r2SCAN on HSE06 geometries run on 4H-SiC, arsenic–titanium defect pair (As_Si–Ti_Si), 4H polytype, charge 0, spin 1/2, on the hexagonal site of Si and the quasi-cubic site of Si, about Cs symmetry, nucleus: C with 2 Si at 1.86 Å, 1 As at 1.89 Å and 1 Ti at 2.13 Å, 2.13 Å from the atom with the most spin finished: integrated spin magnetization in the atom's Voronoi volume = 0.024 electrons
hybrid DFT (HSE06) run on monoclinic HfO2 in P21/c, Al on Hf's site next to Nb on Hf's site, charge -1, spin 1/2, about C1 symmetry, nucleus: Hf with 7 O at 2.03 to 2.25 Å, 3.38 Å from the atom with the most spin finished: integrated spin magnetization in the atom's Voronoi volume = 0.004 electrons, PAW-sphere s spin population of the atom = 0.001 electrons, d contribution to the site's PAW-sphere spin magnetisation = 0.004 electrons
DD-PBE0 on HSE06 geometries run on ordered Hf₀.₅Zr₀.₅O₂ in Pc, #7, aluminum–yttrium defect pair (Al_Hf–Y_Zr), polar orthorhombic phase, Hf and Zr in alternate (001) planes, charge -1, spin 1/2, about C1 symmetry, nucleus: Hf with 7 O at 2.03 to 2.28 Å, 4.63 Å from the atom with the most spin (remark: this charge is never the stable one) finished: integrated spin magnetization in the atom's Voronoi volume = 0.001 electrons